Calculated properties

According to r²SCAN+rVV10//rev-vdW-DF2, HCOOH* → HCOO* + H* on Ru(10-15) at a DMBD precoverage of 1.2 nm⁻² (1.69 nm² cell, dmbd: 2,3-dimethylbutadiene) (remark: the same calculation in rev-vdW-DF2 missed its lab check on clean surfaces' barriers) has a transition-state energy relative to the separately adsorbed products of 1.90 eV.